Crystal, Symmetry, System, Functional, Result
Zr₂NbIn, -, "(110)-oriented slab, approximately 12 Å thick, with Al on the outermost In sites", MS-B86bl, average DOS within approximately ±0.2 eV of the Fermi level 1.147 states/eV per atom
CoPd₈, No. 139, -, r²SCAN, average DOS within approximately ±0.4 eV of the Fermi level 0.995 states/eV per atom; spin polarization near the Fermi level -35.24 %; maximum local spin moment 2.322 Bohr magnetons